InY₂N₃ (#164) by DFT (PBEsol) => electron effective mass 0.42 mₑ
D022 Al₃Ti (#139) by DFT (PBE) => lowest optical phonon frequency at Γ (imaginary shown as negative) 198.1 cm⁻¹